Simulation summary

| Compound | Case | Functional | Remark | Result |
|---|---|---|---|---|
| 2×1-reconstructed clean Si(001) | reaction SiH4(g) → SiH3* + H* (dissociative adsorption) at facing atoms of two dimer rows (bare Si and bare Si), surface cell area 2.36 nm² | transition-state theory on HSE06-D3(BJ)//r2SCAN+rVV10 | r2SCAN+rVV10 missed its lab check on barriers; a state with two lone dangling bonds may have a lower, spin-polarized form | log10(rate/s⁻¹) per free site from the gas at 1 Torr, 1000 °C 4.6 |
| hydroxylated α-cristobalite SiO2(101) (4.9 OH/nm², single silanols) | etch step (*O)3Si(OCH3) + HCl(g) → (*O)3SiCl + CH3OH(g) (HCl replacing OCH3), 1.63 nm² supercell | transition-state theory on rev-vdW-DF2//r2SCAN+rVV10 | r2SCAN+rVV10 missed its lab check on barriers | log10(r/s⁻¹) for barrier crossing per vacant site from the gas at 1 Torr and 25 °C -12.7; log10(r/s⁻¹) for barrier crossing per vacant site from the gas at 1 Torr and 250 °C -6.5; log10(r/s⁻¹) for barrier crossing per vacant site from the gas at 1 Torr and 600 °C -3.2; log10 of the rate constant in s⁻¹ for reaction from the adsorbed state at 25 °C -9.5; log10 of the rate constant in s⁻¹ for reaction from the adsorbed state at 250 °C -0.2; log10 of the rate constant in s⁻¹ for reaction from the adsorbed state at 600 °C 4.7 |